Computed values

Calculations on the Ge–Ge bond-breaking reaction of NH₄⁺/HF₂⁻ with Ge(GeH₃)₃-GeH₃, a cluster model for germanium, in water (direct mechanism with no adduct intermediate, 3 additional explicit waters, preformed etchant complex at 1 mol/L) with LC-ωPBE-D3(BJ)/SMD//B3LYP-D4 (remark: this method missed its lab check) yield a free energy of the pre-reaction complex with respect to the isolated reactants at 25 °C of 21.0 kJ/mol, a Gibbs energy of the transition state relative to the separated reactants (Ge-F forming, Ge-Ge breaking and H transfer, 25 °C) of 184.7 kJ/mol and a G(product complex) − G(separated reactants) at 25 °C of 58.7 kJ/mol.

With ωB97M-V/SMD//B3LYP-D4, we obtain for the first intermediate in the aqueous cleavage of the Si-Ge bond of Si(OH)F2-GeH3 (a cluster model of SiGe) by OH⁻ (3 further explicit waters, etchant at 1 mol/L, associative path; at this point: adduct) a Si-Ge Wiberg bond order (bond to the leaving group) of 0.85, a partial charge on the central Si from IAO population analysis of 1.64 e and an IAO charge q(Ge) of the leaving atom of 0.10 e.

With ωB97M-V/SMD//B3LYP-D4, we obtain for TS2 for cleavage of the Al–O bond of the Al₂O₃ model cluster Al(OH)₂(H₂O)-OAl(OH)₂(H₂O) by HCl in water (3 further explicit waters, etchant at 1 mol/L, its parts already together, a path on which the metal first binds the new group; at this point: Al-O breaks) (remark: the vibrations don't confirm a saddle) an Al-O Wiberg bond order (bond to the leaving group) of 0.07.

Calculations on the Cr interstitial in diamond-cubic Ge (space group Fd-3m) (charge state +1, 5 unpaired electrons, free-carrier scattering neglected, defect concentration 1 × 10²⁰ cm⁻³) with PBEsol (partly with r2SCAN force constants) + T-matrix and Boltzmann transport (remark: the same calculation in r2SCAN missed its lab check on dopants that give free carriers; leaves out scattering by the defect's spin or reorientation; the host's gap nearly or wholly closes in this functional; rough, as an atom is too loosely held to be harmonic; sensitive to a small gap between the defect's levels) yield an average phonon-defect scattering rate at 0.5 THz due to force-constant changes only of 0.11 ns⁻¹, an average phonon-defect scattering rate at 1 THz due to force-constant changes only of 3.3 ns⁻¹, an average phonon-defect scattering rate at 1.5 THz due to force-constant changes only of 150 ns⁻¹, an average phonon-defect scattering rate at 2 THz due to force-constant changes only of 74 ns⁻¹, an average phonon-defect scattering rate at 3 THz due to force-constant changes only of 43 ns⁻¹ and an average phonon-defect scattering rate at 4 THz due to force-constant changes only of 35 ns⁻¹.

Calculations on a B–F defect pair (B_Mg–F_O) in B1 MgO (charge -1, spin 1/2, about Cs symmetry, nucleus: F with 4 Mg at 1.88 to 2.18 Å, part of the defect, 2.55 Å from the atom with the most spin) with r2SCAN on HSE06 geometries (remark: in a test radical the isotropic part was over 25% off the all-electron value) yield a ¹⁹F isotropic hyperfine interaction A_iso of 50.4 MHz and a ¹⁹F axial hyperfine parameter (A∥ − a_iso)/2 of 17.3 MHz.

Calculations on diffusion of the pair of substitutional Nb and a vacancy on Ni sites along the Σ5 (310)[001] symmetric tilt grain boundary in CsCl-type NiAl with DFT (r2SCAN) (remark: not checked against measurements; a lower path may exist) yield a migration barrier along [001] of 2.22 eV, a migration barrier along [1-30] of 4.71 eV, a lowest-direction migration energy relative to bulk of -0.53 eV and a migration barrier in the easiest direction minus the bulk's, plus the segregation energy of -2.90 eV.

With r2SCAN + one-dimensional multiphonon theory with HSE06 coupling, we obtain for a vacancy–H defect pair (v_O–Hᵢ) in alpha-quartz SiO₂ (space group P3₂21) (spin state with total moment 1 μB for defect charge 0 and 0 μB for defect charge -1, metastable form of the defect at charge 0) (remark: one charge is never the lowest (negative U); one vibration describes it poorly; the carrier moves to other atoms on the way, and a lower barrier may exist; other routes probably dominate; such values missed their lab check badly, and real capture can be far faster) a direct non-radiative multiphonon capture cross-section for holes at 300 K, defect initially in charge state -1 of 4e-21 cm².

With RPBE, we obtain for GaN (space group F-43m) (under [110] uniaxial tensile stress) a true stress σ at a tensile strain of 15% of 25.1 GPa, a true stress σ at a tensile strain of 17.5% of 26.9 GPa, a true stress σ at a tensile strain of 20% of 28.1 GPa, a true stress σ at a tensile strain of 22.5% of 28.8 GPa, a true stress σ at a tensile strain of 25% of 29.2 GPa and a true stress σ at a tensile strain of 27.5% of 29.2 GPa.

With rev-vdW-DF2 on r2SCAN+rVV10 geometries, we obtain for the reaction La-O + CH3OH → La-OCH3 + H-O of one molecule with one La-O bond in amorphous La2Si2O7 (at one 2.74 Å bond picked as typical, with the attacked La bonded to 7 O, and the leaving O to 4 La at angles of 94°, 105° and 133° to the bond) (remark: not checked against measurements; a learned potential made the glass; other bonds change too; the search is unsure in glasses with a metal) an initial-state energy (molecule next to the bond) referenced to the free gas and the bare glass of 1.60 eV.

With TASK on r2SCAN geometries, we obtain for chlorine-doped rutile GeO₂ (P42/mnm), 2.08% O-site substitution, 1.5×10²¹ cm⁻³ (periodic neutral impurities, r2SCAN lattice of the undoped host, spin-orbit coupling neglected) (remark: not checked against measurements) a height of the Fermi level above the conduction band bottom of 1.181 eV.

With harmonic transition-state theory on r2SCAN+rVV10//rev-vdW-DF2, we obtain for the reaction Si2H6* → SiH3SiH2* + H* on Si-terminated NiSi2(111) precovered with 15.6 Ni per nm² (1.15 nm² cell) (remark: the same calculation in rev-vdW-DF2 missed its lab check on clean surfaces' barriers; the surface itself rearranges) a log10 of the reverse reaction rate per site in s⁻¹ at unit coverages and 300 °C of 11.4 and a log₁₀ of the surface reaction probability per collision from the gas phase at 300 °C of 0.0.

Calculations on CH₃CHC adsorbate on Ni₂Al₃(10-11), Al-terminated with RPBE//rev-vdW-DF2 (remark: the same calculation in rev-vdW-DF2 missed its lab check) yield a reaction energy of formation from gaseous CH₄ and gaseous H₂ of 3.03 eV.

With r2SCAN + transition-state theory, we obtain for interstitial hydrogen in amorphous indium–gallium–tin–zinc oxide, In:Ga:Sn:Zn = 2:1:1:2 (145-atom supercell, sample 2) (remark: a learned potential made the glass; the activation energy is too high, to judge by measurements on In-Ga-Zn oxides) an Arrhenius activation energy of the defect diffusivity (q = +1, 100–400 °C) of 1.29 eV and a log10 D0 (cm²/s), q = +1, 100–400 °C of -1.2.

With PBEsol on HSE06 geometries, we obtain for a Re atom occupying an Al lattice site in α-Al₂O₃ (charge +1, spin 3/2, about C3 symmetry, nucleus: O with 3 Al at 1.86 to 2.01 Å and 1 Re at 1.98 Å, 1.98 Å from the atom with the most spin, mean of 3 alike) an isotropic hyperfine parameter a for ¹⁷O of -0.53 MHz, a ¹⁷O anisotropic HFCC A_aniso (A∥ = A_iso + 2A_aniso) of 3.34 MHz and a net unpaired spin inside the atomic Voronoi polyhedron of 0.148 electrons.

Calculations on 2H-WSe₂:Ru (P63/mmc, [Ru] = 6.7×10²⁰ cm⁻³, 4.17% of W sites) (bulk, neutral dopants in a periodic supercell, pristine r2SCAN+rVV10 lattice constants, C2v site symmetry, SOC neglected) with r2SCAN on r2SCAN+rVV10 geometries (remark: not checked against measurements; another form is close in energy, and other methods may prefer it; one dopant per cell can't show mixed charge states) yield a ratio of free-carrier concentration in the host bands to dopant concentration of 0.00.

With rev-vdW-DF2 on r2SCAN+rVV10 geometries, we obtain for the reaction Ge-Se + H2O → Ge-OH + H-Se of one molecule with one Ge-Se bond in glassy GeSe₂ (at one 2.4 Å bond picked for a low product, with the attacked Ge bonded to 4 Se, and the leaving Se to 1 Se and 1 Ge at an angle of 108° to the bond) (remark: not checked against measurements; a learned potential made the glass) an initial-state energy (molecule next to the bond) referenced to the free gas and the bare glass of -0.21 eV.

Calculations on a C–Ge defect pair (C_O–Ge_Zr) in monoclinic ZrO₂ (charge +4, at a 3-fold site of O, C1 symmetry, local vibrational mode: the highest of 3, mainly a stretch of O-C) with HSE06 at r2SCAN's lattice (remark: its lab check passed, but had no case like this) yield a ν_harm of 1576 cm⁻¹.

Calculations on the etch step CCl4(g) → CCl3 (on 1 Ru) + Cl (on 1 Ru), where the CCl3 is held only through its Cl, with no bond from its C to the surface (CCl4 breaking its C-Cl bond) on RuAl (110) surface, no adsorbates (1.00 nm² supercell) with r2SCAN+rVV10 (remark: not checked against measurements; its electronic state is in doubt; r2SCAN+rVV10's magnetism here may be an artefact) yield a reaction energy ΔE for the same dissociation step (most stable product found relative to the isolated reactants, possibly bonded differently than in the equation) of -3.01 eV.

Calculations on the gas-phase ligand exchange HfI4 + BCl3 → HfClI3 + BCl2I with transition-state theory with Eckart tunneling on PBE0-D3(BJ)//ωB97X-D3(BJ) (remark: not checked against measurements) yield a log10 of the bimolecular rate constant in cm³/(molecule·s) at 100 °C (high-pressure limit) of -17.7, a log10 of the bimolecular rate constant in cm³/(molecule·s) at 200 °C (high-pressure limit) of -16.9, a log10 of the bimolecular rate constant in cm³/(molecule·s) at 300 °C (high-pressure limit) of -16.5 and a log10 of the bimolecular rate constant in cm³/(molecule·s) at 400 °C (high-pressure limit) of -16.1.

Calculations on the gas-phase reaction Hf(MeCp)2(CH3)2 + cyclo[NHSiH2NHSiH2] → Hf(NHSiH2NHSiH2CH3)(MeCp)2(CH3) (second reactant: a molecular model of a silazane ring of two Si; surface modeled: silicon nitride) with PW6B95-D3(BJ)//ωB97X-D3(BJ) (remark: not checked against measurements; a structure keeps a stray imaginary mode) yield a ΔHr(T = 298 K) of -155.5 kJ/mol.

Calculations on cleavage fracture on (100) planes in SrO (space group Fm-3m) (interlayer spacing 2.58 Å at the cut, mixed Sr/O termination on both faces) with DFT (r2SCAN) yield a traction at a rigid opening displacement of 1.4 Å of 4.24 GPa, a traction at a rigid opening displacement of 1.9 Å of 2.21 GPa, a traction at a rigid opening displacement of 2.6 Å of 0.80 GPa and a traction at a rigid opening displacement of 3.6 Å of 0.12 GPa.

Calculations on the gas-phase ligand exchange Hf(N(CH3)2)3Cp + Al(CH3)3 → Hf(N(CH3)2)2(CH3)Cp + Al(N(CH3)2)(CH3)2 with transition-state theory with Eckart tunneling on PBE0-D3(BJ)//ωB97X-D3(BJ) (remark: not checked against measurements; part of the path wasn't followed, so the barrier may be higher; overstated, as the saddle lies below the reactants) yield a log10 of the bimolecular rate constant in cm³/(molecule·s) at 100 °C (high-pressure limit) of -15.0, a log10 of the bimolecular rate constant in cm³/(molecule·s) at 200 °C (high-pressure limit) of -15.3, a log10 of the bimolecular rate constant in cm³/(molecule·s) at 300 °C (high-pressure limit) of -15.4 and a log10 of the bimolecular rate constant in cm³/(molecule·s) at 400 °C (high-pressure limit) of -15.4.

With DFT (r2SCAN), we obtain for interstitial N in 2H-AlN (Cs-symmetric defect, net charge -1) a length of the defect's N-N bond of 1.506 Å and a net spin magnetic moment of 0 Bohr magnetons.

Calculations on the aqueous cleavage of the Ga-O bond of Ga(OH)2(H2O)-OGa(OH)2(H2O) (a cluster model of Ga2O3) by two HF (3 further explicit waters, etchant at 1 mol/L, its parts already together, a path on which the metal first binds the new group) with ωB97M-V/SMD//B3LYP-D4 (remark: this method missed its lab check; includes the metal's uptake of water; the metal may hold too few waters; forms with a further bridge, which can be much lower, were left out) yield a free energy of the pre-reaction complex with respect to the isolated reactants at 25 °C of -27.8 kJ/mol, a free energy of the Ga–F bond-forming transition state TS1 relative to the isolated reactants at 25 °C of -11.7 kJ/mol, a Gibbs free energy at 25 °C of intermediate Int1 (after the metal binds a new ligand other than water, before bond cleavage) referenced to the infinitely separated reactants of -54.6 kJ/mol, a relative free energy of TS2 at 25 °C (Ga-F bond formation, separated reactants taken as zero) of -35.4 kJ/mol and a Gibbs energy ΔG of the Ga–O bond-breaking transition state TS3 at 25 °C referenced to infinitely separated reactants of -33.4 kJ/mol.